[r2SCAN] Ag4CuSc5 [P4/mmm]: R at λ = 450 nm = 37 %, R at λ = 550 nm = 33 %, R at λ = 633 nm = 44 %, R at λ = 650 nm = 47 %